Simulation summary

In3GaAsPSb2 in Amm2 was studied in r²SCAN, where its average nearest-neighbor distance around P (CN = 4) equals 2.577 Å.